First-principles data

| compound | case | functional | remark | density of states within about 0.2 eV of the Fermi level [states/eV per atom] |
|---|---|---|---|---|
| tellurium | thin (001)-oriented layer, about 10 Å thick, with S for the outermost Te | GGA-PBE | doubtful | 1.033 |